Relaxed structures from a DFT study of these cases:
- an O vacancy with added NH near the interface of orthorhombic HfO2(100) on amorphous SiO2
- an O vacancy near the interface of orthorhombic HfO2(100) on amorphous SiO2

They can include metastable forms and reference structures, such as a clean host or a free molecule. Learned potentials proposed many of the starting structures, and made any amorphous part.

A periodic cell (HHf50NO173Si37), relaxed in r2SCAN:
262
Lattice="11.2608 0 0 0.0512 11.2991 0 0 0 25.829" pbc="T T T"
O 9.623 7.972 0.013
O 11.135 10.222 0.039
O 6.675 1.08 0.128
O 2.858 6.017 0.138
O 4.921 7.644 0.242
O 9.244 1.884 0.267
O 0.327 6.763 0.317
O 7.22 8.847 0.295
O 4.843 4.145 0.409
O 2.42 10.916 0.395
Hf 9.052 4.107 0.934
Hf 1.077 4.954 0.942
Hf 2.382 1.833 0.955
Hf 3.529 9.304 1.107
Hf 11.229 8.573 1.192
Hf 5.855 2.785 1.338
Hf 4.593 5.867 1.286
Hf 6.782 10.699 1.254
Hf 10.397 0.608 1.432
Hf 8.176 7.374 1.411
O 8.733 10.695 1.749
O 4.204 1.591 1.788
O 10.845 3.68 1.825
O 6.529 6.179 1.876
O 1.834 8.41 1.886
O 7.646 3.316 2.401
O 1.993 3.388 2.422
O 5.306 10.042 2.403
O 0.923 1.084 2.453
O 3.175 5.559 2.643
O 8.836 5.579 2.572
O 9.873 7.895 2.558
O 6.444 1.014 2.707
O 4.123 7.876 2.678
O 10.977 10.185 2.672
O 0.694 6.103 2.95
O 5.264 3.991 3.025
O 7.464 8.596 3.02
O 2.998 10.665 3.02
O 9.739 1.616 3.106
Hf 4.582 0.506 3.605
Hf 0.239 2.837 3.6
Hf 7.008 5.092 3.639
Hf 2.381 7.285 3.615
Hf 9.216 9.654 3.712
Hf 7.891 1.808 4.005
Hf 3.393 4.054 4.001
Hf 10.236 6.274 4.014
Hf 5.615 8.541 3.978
Hf 1.241 10.83 3.979
O 3.445 1.953 4.44
O 10.261 4.209 4.503
O 5.775 6.474 4.496
O 1.229 8.738 4.506
O 8.028 11.048 4.505
O 0.483 1.282 5.018
O 7.239 3.554 5.049
O 5.01 10.302 5.013
O 2.712 5.8 5.115
O 9.504 8.07 5.053
O 1.635 3.541 5.184
O 8.405 5.803 5.212
O 10.649 10.333 5.239
O 6.112 1.292 5.276
O 3.927 8.026 5.304
O 9.091 2.012 5.746
O 4.611 4.237 5.723
O 0.134 6.497 5.732
O 6.895 8.781 5.697
O 2.423 11.022 5.73
Hf 2.273 1.796 6.249
Hf 9.053 4.062 6.276
Hf 4.53 6.291 6.296
Hf 11.297 8.593 6.259
Hf 6.788 10.851 6.254
Hf 10.293 0.628 6.593
Hf 1.329 5.106 6.639
Hf 8.053 7.393 6.6
Hf 3.596 9.617 6.628
Hf 5.809 2.863 6.651
O 4.096 1.7 7.136
O 10.884 3.929 7.134
O 6.36 6.205 7.146
O 1.878 8.475 7.134
O 8.61 10.764 7.116
O 0.817 1.125 7.591
O 9.827 7.923 7.639
O 5.366 10.178 7.624
O 7.601 3.406 7.705
O 3.102 5.636 7.712
O 1.989 3.361 7.843
O 8.718 5.653 7.829
O 10.959 10.166 7.787
O 6.48 1.158 7.91
O 4.208 7.935 7.973
O 9.717 1.686 8.404
O 5.218 3.936 8.41
O 0.73 6.22 8.364
O 7.451 8.515 8.362
O 3.032 10.759 8.384
Hf 4.722 0.615 8.893
Hf 0.192 2.879 8.927
Hf 6.942 5.135 8.897
Hf 2.416 7.365 8.904
Hf 9.118 9.72 8.858
Hf 1.159 10.801 9.093
Hf 10.12 6.414 9.196
Hf 7.899 1.875 9.325
Hf 3.339 4.004 9.339
Hf 5.662 8.67 9.332
O 1.153 8.759 9.619
O 10.231 4.33 9.718
O 5.77 6.56 9.767
O 8.019 11.141 9.823
O 3.543 1.919 9.896
O 0.548 1.199 10.118
O 9.446 8.165 10.231
O 5.144 10.442 10.206
O 2.745 5.82 10.331
O 10.564 10.409 10.331
O 7.305 3.67 10.413
O 8.329 5.949 10.437
O 1.621 3.439 10.454
O 6.16 1.456 10.634
O 3.961 8.15 10.726
O 4.675 4.207 11.035
O 11.127 6.558 11.025
O 9.205 2.192 11.074
O 6.892 8.869 11.108
O 2.141 10.823 11.091
Hf 4.545 6.224 11.347
Hf 2.178 1.613 11.395
Hf 9.129 4.254 11.435
Hf 11.248 8.668 11.355
Hf 6.694 10.915 11.645
Hf 10.124 0.511 11.728
Hf 8.128 7.51 11.952
Hf 6.006 2.978 12.127
Hf 3.099 9.464 12.195
Hf 1.314 5.984 12.292
N 1.651 8.029 12.274
O 8.489 11.124 12.441
O 10.92 4.168 12.46
O 6.155 6.404 12.524
O 0.452 1.682 12.629
O 3.424 1.093 12.891
O 9.81 8.244 12.883
O 8.795 5.74 12.955
O 5.01 10.277 12.984
O 11.016 10.354 12.967
O 6.032 1.167 13.131
O 3.363 6.25 13.073
O 7.722 3.591 13.215
O 2.037 3.704 13.271
Si 0.467 3.133 13.362
O 4.684 3.497 13.569
Si 4.669 0.439 13.712
O 7.38 8.058 13.825
Si 10.328 9.312 14.013
O 0.623 5.969 14.097
Si 6.318 6.921 14.101
Si 8.153 4.878 14.183
O 2.68 9.804 14.155
Si 3.317 3.694 14.377
Si 3.501 6.534 14.702
H 0.5 6.728 14.676
O 11.193 2.868 14.82
O 4.934 7.283 14.824
O 6.865 5.59 14.857
O 0.299 8.697 14.867
O 9.188 9.666 15.099
O 4.592 0.618 15.344
O 3.363 5.041 15.285
Si 1.863 8.984 15.26
O 2.884 2.514 15.407
O 9.188 4.825 15.423
O 2.491 7.504 15.467
O 0.377 0.413 15.929
Si 11.13 1.934 16.118
Si 4.046 1.831 16.308
O 9.525 7.363 16.393
O 9.564 1.795 16.487
O 5.135 3.034 16.498
Si 9.175 8.956 16.572
Si 9.539 5.772 16.715
O 1.749 9.683 16.733
Si 0.482 10.605 17.138
O 0.667 2.744 17.269
O 10.943 5.196 17.282
O 7.732 9.124 17.337
O 7.526 3.045 17.407
O 10.37 9.737 17.364
O 3.559 1.446 17.821
Si 8.809 2.207 17.846
Si 6.035 3.497 17.757
O 8.545 5.523 17.941
Si 11.19 3.859 18.177
O 6.032 5.077 18.154
O 0.617 0.184 18.492
O 8.355 0.868 18.61
O 9.822 3.139 18.713
Si 7.05 8.879 18.814
Si 7.312 5.767 18.92
O 5.53 2.64 19.031
O 5.446 9.023 19.137
O 7.297 7.342 19.19
Si 4.158 1.832 19.304
O 0.844 4.241 19.425
O 1.363 6.866 19.678
O 7.774 9.91 19.824
O 0.734 9.384 19.863
Si 8.488 0.019 19.97
Si 0.34 10.929 19.977
O 4.521 0.475 20.079
O 10.058 11.036 20.348
O 3.283 2.692 20.388
O 7.507 5.07 20.364
Si 1.254 5.423 20.411
Si 1.595 8.226 20.53
O 3.142 8.69 20.497
Si 4.749 8.776 20.603
O 2.712 5.147 21.019
O 1.078 0.448 21.103
O 7.904 0.91 21.158
O 5.144 4.325 21.177
O 5.28 7.43 21.334
Si 3.629 3.907 21.443
O 0.208 5.535 21.646
Si 4.67 0.173 21.67
Si 6.641 4.629 21.655
O 5.181 9.934 21.661
O 0.965 8.006 22.018
O 7.313 3.288 22.23
O 3.285 0.339 22.432
O 5.694 1.175 22.421
Si 7.222 1.692 22.357
Si 1.721 0.646 22.557
O 6.539 5.76 22.816
Si 0.427 6.669 22.79
Si 5.502 7.008 22.884
O 3.457 3.654 23.042
O 1.452 2.137 23.128
O 4.108 6.689 23.627
O 8.031 1.368 23.731
O 10.333 6.772 23.657
O 1.194 10.889 23.653
O 1.616 6.29 23.798
O 6.192 8.206 23.755
Si 2.558 2.844 24.125
Si 2.832 6.975 24.629
O 3.336 1.731 24.977
O 2.665 8.498 25.141
Si 7.875 1.909 25.223
Si 10.127 6.43 25.245
Si 5.853 8.675 25.245
Si 1.119 11.065 25.24
O 1.878 3.575 25.468
O 10.622 4.78 25.489
O 7.397 3.414 25.584
O 5.179 10.102 25.617
O 0.567 1.237 25.756
O 8.579 5.881 25.798

A periodic cell (HHf50NO173Si37, charge +1, net moment 1 μB), relaxed in r2SCAN:
262
Lattice="11.2608 0 0 0.0512 11.2991 0 0 0 25.829" pbc="T T T"
O 9.632 7.984 0.005
O 11.15 10.237 0.03
O 6.694 1.086 0.142
O 2.857 6.022 0.169
O 4.92 7.652 0.215
O 9.26 1.911 0.305
O 0.323 6.765 0.329
O 7.223 8.847 0.273
O 4.84 4.14 0.432
O 2.437 10.923 0.389
Hf 2.402 1.845 0.94
Hf 9.066 4.118 0.946
Hf 1.076 4.956 0.939
Hf 3.534 9.296 1.076
Hf 11.244 8.585 1.177
Hf 6.797 10.695 1.247
Hf 4.608 5.882 1.278
Hf 10.421 0.617 1.429
Hf 5.872 2.793 1.354
Hf 8.19 7.385 1.401
O 4.219 1.591 1.785
O 10.859 3.687 1.839
O 8.749 10.702 1.75
O 6.545 6.183 1.874
O 1.843 8.422 1.894
O 0.946 1.093 2.45
O 7.671 3.321 2.42
O 2.018 3.399 2.434
O 5.321 10.055 2.402
O 8.856 5.59 2.575
O 4.149 7.886 2.645
O 9.892 7.904 2.55
O 6.465 1.016 2.723
O 3.231 5.571 2.671
O 10.995 10.193 2.67
O 0.724 6.103 2.954
O 7.48 8.616 3.009
O 3.017 10.67 3.029
O 9.765 1.615 3.121
O 5.294 3.973 3.051
Hf 4.594 0.511 3.594
Hf 0.264 2.842 3.602
Hf 7.028 5.095 3.634
Hf 2.412 7.298 3.603
Hf 9.236 9.662 3.699
Hf 7.918 1.81 4.007
Hf 3.42 4.056 4.009
Hf 10.266 6.279 4.004
Hf 5.629 8.558 3.955
Hf 1.26 10.838 3.969
O 3.478 1.955 4.464
O 10.292 4.216 4.515
O 5.795 6.493 4.483
O 1.243 8.744 4.505
O 8.059 11.051 4.529
O 0.505 1.286 5.018
O 9.526 8.077 5.046
O 5.041 10.318 5.023
O 7.268 3.558 5.055
O 2.732 5.806 5.119
O 1.666 3.536 5.216
O 8.426 5.809 5.202
O 3.919 8.052 5.247
O 10.665 10.339 5.246
O 6.145 1.296 5.307
O 4.646 4.244 5.734
O 0.158 6.503 5.737
O 6.907 8.788 5.699
O 2.445 11.037 5.727
O 9.116 2.017 5.763
Hf 0.067 8.599 6.245
Hf 2.297 1.791 6.259
Hf 9.065 4.073 6.268
Hf 4.555 6.322 6.256
Hf 6.821 10.854 6.262
Hf 10.32 0.627 6.583
Hf 5.839 2.866 6.643
Hf 1.357 5.11 6.64
Hf 8.083 7.399 6.574
Hf 3.639 9.641 6.599
O 6.393 6.203 7.117
O 1.907 8.512 7.136
O 4.111 1.73 7.191
O 10.892 3.949 7.157
O 8.635 10.781 7.161
O 0.826 1.128 7.582
O 9.857 7.929 7.631
O 7.61 3.425 7.709
O 3.148 5.636 7.689
O 5.397 10.203 7.661
O 8.748 5.66 7.82
O 4.266 7.943 7.849
O 10.998 10.163 7.799
O 1.984 3.372 7.914
O 6.5 1.152 7.951
O 7.496 8.518 8.348
O 9.735 1.723 8.426
O 5.248 3.937 8.426
O 0.766 6.23 8.356
O 3.068 10.771 8.371
Hf 2.495 7.401 8.841
Hf 9.184 9.707 8.85
Hf 4.724 0.634 8.939
Hf 0.171 2.869 8.907
Hf 6.925 5.198 8.888
Hf 1.213 10.802 9.116
Hf 10.162 6.399 9.155
Hf 7.896 1.918 9.323
Hf 3.431 4.025 9.305
Hf 5.682 8.672 9.278
O 5.667 6.574 9.694
O 1.217 8.725 9.671
O 10.277 4.323 9.812
O 8.211 11.206 9.942
O 3.515 1.962 9.96
O 0.629 1.234 10.092
O 2.715 5.816 10.248
O 9.559 8.14 10.22
O 5.096 10.422 10.279
O 10.659 10.362 10.326
O 7.275 3.699 10.396
O 8.377 5.951 10.378
O 3.856 8.158 10.527
O 6.149 1.447 10.598
O 1.594 3.548 10.596
O 4.624 4.291 11.047
O 11.24 6.516 11.025
O 6.953 8.909 10.974
O 9.119 2.2 11.149
O 2.262 10.844 11.067
Hf 4.463 6.376 11.436
Hf 0.1 8.653 11.399
Hf 2.183 1.553 11.479
Hf 9.019 4.262 11.47
Hf 6.725 10.929 11.649
Hf 9.966 0.424 11.658
Hf 1.27 5.237 11.742
Hf 8.202 7.527 11.822
Hf 5.906 3.04 12.081
O 6.386 6.302 12.149
Hf 3.405 9.526 12.182
N 1.878 8.136 12.293
O 10.852 4.031 12.511
O 0.304 1.492 12.598
O 8.466 11.015 12.563
O 2.981 5.723 12.825
O 3.496 1.003 12.911
O 9.886 8.131 12.88
O 10.995 10.275 12.905
O 8.795 5.775 12.974
O 6.106 1.259 13.104
O 5.198 10.34 13.086
O 7.491 3.763 13.197
O 4.624 7.641 13.192
O 1.897 3.33 13.26
Si 0.294 2.882 13.397
O 4.557 3.417 13.571
Si 6.117 7.153 13.579
O 7.3 8.204 13.551
Si 4.804 0.509 13.757
O 0.832 5.903 13.913
Si 10.327 9.256 13.99
O 2.665 9.855 14.043
Si 7.84 5.098 14.131
H 0.173 6.579 14.129
Si 2.434 6.162 14.326
Si 3.183 3.509 14.368
O 6.5 5.932 14.617
O 10.989 2.707 14.849
O 0.348 8.601 14.753
Si 1.914 8.938 15.114
O 9.225 9.605 15.112
O 2.943 4.897 15.177
O 2.63 7.473 15.196
O 4.746 0.682 15.38
O 2.836 2.349 15.444
O 8.746 4.945 15.456
O 0.359 0.305 15.938
Si 11.008 1.776 16.174
Si 4.079 1.833 16.348
O 9.513 7.335 16.384
O 5.011 3.172 16.504
O 9.457 1.577 16.574
Si 9.214 8.927 16.606
O 1.832 9.562 16.613
Si 9.396 5.756 16.715
O 10.802 5.026 17.057
Si 0.596 10.479 17.116
O 0.547 2.624 17.293
O 7.456 3.117 17.258
O 7.795 9.128 17.403
O 10.473 9.637 17.364
Si 5.997 3.611 17.714
Si 8.635 2.193 17.82
O 3.654 1.397 17.852
Si 11.053 3.802 18.113
O 6.055 5.184 18.127
O 8.594 5.58 18.08
O 0.951 11.283 18.471
O 7.975 0.985 18.65
O 9.682 3.107 18.669
Si 7.066 8.91 18.874
O 5.535 2.767 19.01
Si 7.304 5.815 18.992
O 5.449 9.05 19.145
Si 4.236 1.859 19.319
O 0.683 4.295 19.335
O 7.305 7.383 19.295
O 1.252 6.887 19.663
Si 8.415 0.11 19.932
O 7.78 9.953 19.88
Si 0.334 10.937 19.931
O 10.048 11.289 19.943
O 4.714 0.551 20.11
O 0.52 9.355 20.067
O 3.275 2.669 20.363
O 7.456 5.054 20.4
Si 1.158 5.424 20.358
O 3.063 8.722 20.369
Si 1.531 8.22 20.549
Si 4.671 8.777 20.569
O 2.631 5.112 20.913
O 0.978 0.466 21.111
O 8.002 0.909 21.248
O 5.077 4.355 21.175
O 5.17 7.424 21.314
Si 3.564 3.911 21.405
O 0.172 5.504 21.645
Si 4.687 0.18 21.692
Si 6.573 4.619 21.679
O 5.055 9.907 21.671
O 1.075 7.92 22.08
O 3.26 0.446 22.34
O 7.217 3.268 22.261
Si 7.241 1.672 22.412
Si 1.689 0.675 22.532
O 5.751 1.061 22.527
O 6.479 5.772 22.817
Si 0.441 6.605 22.809
Si 5.444 7.021 22.863
O 3.384 3.679 23.007
O 1.395 2.151 23.131
O 4.063 6.694 23.627
O 1.234 10.894 23.643
O 10.34 6.763 23.659
O 6.155 8.221 23.719
O 8.091 1.404 23.769
O 1.592 6.191 23.852
Si 2.519 2.855 24.106
Si 2.8 6.952 24.64
O 3.317 1.742 24.945
O 2.623 8.48 25.146
Si 10.13 6.434 25.246
Si 5.856 8.683 25.219
Si 1.139 11.075 25.228
Si 7.896 1.927 25.256
O 1.875 3.581 25.471
O 10.624 4.781 25.497
O 7.402 3.427 25.614
O 5.184 10.108 25.609
O 0.582 1.244 25.754
O 8.586 5.89 25.801

A periodic cell (HHf50NO173Si37, charge +3, net moment 1 μB), relaxed in r2SCAN:
262
Lattice="11.2608 0 0 0.0512 11.2991 0 0 0 25.829" pbc="T T T"
O 9.606 7.989 0.006
O 11.12 10.23 0.041
O 6.682 1.095 0.149
O 2.802 6.007 0.062
O 9.24 1.912 0.316
O 0.298 6.75 0.305
O 4.685 7.781 0.256
O 7.111 8.826 0.314
O 4.818 4.188 0.444
O 2.412 10.853 0.379
Hf 9.032 4.12 0.945
Hf 1.024 4.929 0.926
Hf 2.392 1.84 0.965
Hf 4.555 5.948 1.236
Hf 11.236 8.569 1.174
Hf 5.846 2.815 1.345
Hf 6.798 10.726 1.266
Hf 10.411 0.612 1.431
Hf 8.158 7.398 1.4
Hf 3.608 9.502 1.372
O 8.74 10.688 1.749
O 4.211 1.587 1.825
O 1.902 8.414 1.773
O 10.828 3.696 1.853
O 6.476 6.224 1.865
O 7.644 3.338 2.421
O 1.988 3.404 2.447
O 0.937 1.089 2.474
O 5.348 10.092 2.495
O 3.189 5.588 2.605
O 8.803 5.61 2.581
O 9.871 7.914 2.55
O 6.47 1.043 2.725
O 10.996 10.187 2.676
O 4.126 7.934 2.782
O 0.688 6.142 2.931
O 9.754 1.613 3.127
O 5.272 3.965 3.069
O 7.471 8.604 3.053
O 3.028 10.69 3.055
Hf 0.241 2.848 3.611
Hf 6.992 5.107 3.631
Hf 2.352 7.284 3.599
Hf 4.646 0.574 3.673
Hf 9.217 9.671 3.703
Hf 7.918 1.832 4.01
Hf 3.399 4.073 3.982
Hf 10.22 6.301 4.002
Hf 5.642 8.556 4.048
Hf 1.231 10.862 4.002
O 3.452 1.976 4.477
O 10.275 4.235 4.514
O 5.793 6.495 4.523
O 1.249 8.762 4.49
O 8.033 11.065 4.535
O 0.489 1.302 5.045
O 7.253 3.578 5.061
O 2.727 5.821 5.08
O 9.511 8.095 5.058
O 5.018 10.339 5.083
O 1.649 3.552 5.213
O 8.412 5.827 5.222
O 10.664 10.355 5.246
O 6.107 1.319 5.289
O 3.967 8.051 5.393
O 4.615 4.253 5.729
O 0.156 6.528 5.71
O 9.1 2.029 5.768
O 6.91 8.819 5.754
O 2.432 11.044 5.753
Hf 0.039 8.616 6.246
Hf 2.288 1.808 6.272
Hf 9.053 4.084 6.267
Hf 4.55 6.293 6.294
Hf 6.803 10.884 6.285
Hf 10.311 0.645 6.601
Hf 1.325 5.119 6.607
Hf 8.068 7.41 6.604
Hf 5.82 2.895 6.651
Hf 3.625 9.653 6.667
O 10.881 3.955 7.149
O 1.871 8.529 7.15
O 4.101 1.75 7.199
O 6.375 6.236 7.158
O 8.629 10.795 7.154
O 0.821 1.15 7.616
O 9.839 7.943 7.646
O 7.604 3.435 7.714
O 3.094 5.658 7.676
O 5.399 10.216 7.724
O 8.736 5.67 7.841
O 10.987 10.175 7.811
O 6.482 1.183 7.926
O 1.968 3.391 7.912
O 4.197 7.989 8.048
O 0.716 6.251 8.328
O 9.736 1.726 8.421
O 5.228 3.994 8.412
O 7.475 8.526 8.406
O 3.05 10.814 8.405
Hf 2.379 7.393 8.837
Hf 9.135 9.725 8.85
Hf 4.726 0.657 8.944
Hf 0.167 2.912 8.923
Hf 6.954 5.183 8.894
Hf 1.186 10.864 9.12
Hf 10.13 6.417 9.191
Hf 7.904 1.904 9.31
Hf 3.384 4.044 9.308
Hf 5.672 8.718 9.373
O 1.247 8.791 9.741
O 10.262 4.36 9.776
O 5.78 6.612 9.76
O 3.513 1.985 9.937
O 8.057 11.162 9.861
O 0.591 1.294 10.152
O 2.76 5.875 10.273
O 9.522 8.154 10.253
O 10.603 10.409 10.327
O 7.305 3.695 10.399
O 8.351 5.968 10.448
O 5.043 10.488 10.367
O 6.161 1.479 10.615
O 1.637 3.603 10.624
O 4.065 8.222 10.851
O 4.67 4.256 11.02
O 0.05 6.569 10.985
O 9.166 2.176 11.082
O 6.943 8.918 11.115
O 2.192 10.933 11.05
Hf 4.551 6.281 11.335
Hf 11.212 8.678 11.361
Hf 2.205 1.661 11.472
Hf 9.072 4.242 11.457
Hf 10.118 0.506 11.714
Hf 6.796 10.959 11.665
Hf 1.302 5.394 11.966
Hf 8.104 7.495 11.983
Hf 6.003 3.012 12.089
Hf 3.475 9.811 12.121
N 1.889 8.339 12.233
O 10.896 3.981 12.451
O 6.182 6.322 12.486
O 8.55 11.097 12.52
O 0.431 1.522 12.691
O 3.534 0.819 12.848
O 3.139 6.191 12.893
O 9.805 8.193 12.882
O 11.033 10.26 12.891
O 8.814 5.714 12.965
O 6.135 1.231 13.12
O 5.278 10.278 13.138
O 7.699 3.6 13.195
O 1.978 3.451 13.271
Si 0.376 2.953 13.438
O 4.583 3.359 13.49
O 0.651 5.913 13.713
Si 4.851 0.464 13.788
O 7.333 8.008 13.824
Si 10.323 9.281 14.007
O 2.767 9.71 14.049
Si 6.271 6.859 14.071
Si 8.139 4.866 14.2
H 0.578 6.639 14.339
Si 3.271 3.559 14.376
Si 3.369 6.443 14.529
O 4.806 7.189 14.609
O 0.344 8.655 14.753
O 11.066 2.752 14.875
O 6.822 5.553 14.851
O 3.266 4.967 15.146
O 9.224 9.644 15.116
Si 1.903 8.926 15.159
O 2.403 7.399 15.339
O 4.723 0.674 15.389
O 2.87 2.403 15.427
O 9.167 4.807 15.429
O 0.372 0.324 15.958
Si 11.047 1.805 16.19
O 9.559 7.334 16.342
Si 4.083 1.845 16.361
O 5.063 3.143 16.487
O 9.492 1.633 16.567
Si 9.229 8.919 16.597
O 1.847 9.61 16.623
Si 9.553 5.756 16.719
Si 0.592 10.493 17.137
O 10.953 5.129 17.226
O 0.605 2.636 17.3
O 7.493 3.13 17.277
O 7.802 9.11 17.374
O 10.479 9.634 17.365
Si 6.024 3.607 17.714
Si 8.691 2.228 17.839
O 3.63 1.439 17.859
O 8.584 5.572 17.97
O 6.056 5.184 18.107
Si 11.147 3.807 18.159
O 0.94 11.256 18.513
O 8.058 1.002 18.66
O 9.746 3.144 18.678
Si 7.083 8.902 18.85
Si 7.333 5.812 18.934
O 5.544 2.77 19.008
O 5.466 9.04 19.127
Si 4.233 1.882 19.329
O 7.338 7.375 19.266
O 0.838 4.202 19.371
O 1.342 6.861 19.671
O 7.786 9.955 19.849
Si 8.438 0.1 19.941
Si 0.35 10.896 19.98
O 10.065 11.234 20.024
O 4.68 0.553 20.102
O 0.553 9.319 20.164
O 7.485 5.046 20.346
O 3.308 2.697 20.4
Si 1.191 5.398 20.36
O 3.1 8.733 20.418
Si 1.588 8.181 20.589
Si 4.713 8.797 20.564
O 1.011 0.46 21.127
O 2.601 5.107 21.07
O 7.991 0.896 21.248
O 5.094 4.412 21.201
O 5.212 7.443 21.309
Si 3.599 3.918 21.459
O 0.045 5.507 21.515
Si 6.618 4.644 21.646
Si 4.702 0.189 21.684
O 5.124 9.928 21.657
O 1.167 7.796 22.131
O 7.25 3.29 22.238
O 3.284 0.397 22.382
Si 7.243 1.694 22.393
Si 1.716 0.652 22.545
O 5.741 1.112 22.509
Si 0.382 6.492 22.748
O 6.561 5.811 22.79
Si 5.466 7.002 22.838
O 3.469 3.626 23.062
O 1.434 2.125 23.164
O 4.064 6.543 23.53
O 1.519 5.835 23.71
O 10.333 6.739 23.652
O 1.236 10.872 23.658
O 8.076 1.419 23.765
O 6.013 8.219 23.789
Si 2.558 2.824 24.133
Si 2.719 6.654 24.406
O 2.308 8.227 24.792
O 3.338 1.719 25.006
Si 7.881 1.933 25.249
Si 10.1 6.432 25.237
Si 1.113 11.063 25.235
Si 5.722 8.726 25.273
O 1.884 3.553 25.501
O 10.586 4.765 25.497
O 7.377 3.431 25.619
O 5.121 10.177 25.711
O 0.58 1.232 25.779
O 8.559 5.897 25.809
